Simulation summary

crystal & space group & theory & density [g/cm³] & mean distance to the nearest neighbour [Å] & lattice constant a [Å] & lattice constant b [Å] & lattice constant c [Å] & β of the conventional cell [°] \\
\hline
Sn$_4$CO & P2/m & DFT (PBEsol) & 7.255 & 2.381 & 5.648 & 3.337 & 6.119 & 93.75 \\